Computed values

At the r2SCAN+rVV10 level, a free-standing (100) film of 6 cation layers cut from monoclinic (P21/c) Hf0.5Zr0.5O2 (Hf and Zr in alternate planes, with 2 × (O replaced by 2 F) on each face per 27 Å² cell) (remark: not checked against measurements) shows a surface stress σ_s parallel to the 5.21 Å side of the cell (+ tensile, − compressive) of 5.33 N/m, an in-plane surface stress normal to the 5.21 Å lattice vector (positive = tensile) of 2.05 N/m and a magnitude of the surface shear stress along the 5.21 Å cell edge of 0.01 N/m.